DFT results

Crystal & Space group & Case & Method & Remark & Energy relative to the Cmcm phase [meV per atom] \\
\hline
NbIr2Co & Ama2 & - & rMS-RPBEl & doubtful: it includes the strain energy of another functional's geometry & 17.47 \\
rock-salt VC & Fm-3m & - & HSE & doubtful: it includes the strain energy of another functional's geometry & -502.1 \\
V$_{3}$C & #62 & - & GFN1-xTB (tight binding) & doubtful: it relaxed to a cell whose proportions differ from the given one's by over 8% & -41.89 \\
ScSi$_{2}$ (scandium disilicide) & #139 & - & RPA@r²SCAN & - & 255.2 \\
La$_{2}$GaTe & #123 & - & r²SCAN+D4 & doubtful: it includes the strain energy of another functional's geometry & 72.41 \\
HfGe2 & I4/mmm & - & HSE & doubtful: it includes the strain energy of another functional's geometry & 266.8 \\
CuAl & #187 & - & LDA & doubtful: it includes the strain energy of another functional's geometry & 174.8 \\
BaIrGa$_{2}$ & #166 & - & BEEF-vdW & doubtful: it includes the strain energy of another functional's geometry & 22.40 \\
LaRuC2 & Amm2 & - & RPA@r²SCAN & - & 51.64 \\
YGe & #194 & initial structure: wurtzite & HSE & doubtful: it includes the strain energy of another functional's geometry & 660.1 \\
PuPt & R-3m & - & HSE & not the ground state; doubtful: it includes the strain energy of another functional's geometry & 1005 \\
Hf$_{3}$Fe & #62 & - & LAK & doubtful: it includes the strain energy of another functional's geometry & 38.38 \\
CaZn & #221 & - & TPSS & doubtful: it includes the strain energy of another functional's geometry & 13.75 \\
LaZn$_{2}$In & #225 & - & GGA-PBEsol & - & 68.51 \\
LuCo & #221 & - & SCAN & doubtful: it includes the strain energy of another functional's geometry & -144.2 \\
IrSn & #63 & - & MS-B86bl & doubtful: it includes the strain energy of another functional's geometry & 0.92 \\
PbFBr & #63 & initial structure: P21/m & LAK & doubtful: it includes the strain energy of another functional's geometry & 0.07 \\
NTe & #63 & initial structure: P21/c & HSE & doubtful: it includes the strain energy of another functional's geometry & 2.78 \\
BaCuZn$_{2}$ & #160 & - & HSE & doubtful: it includes the strain energy of another functional's geometry & 11.62 \\
CaNiSi$_{2}$ & #166 & - & SCAN & doubtful: it includes the strain energy of another functional's geometry & 23.77 \\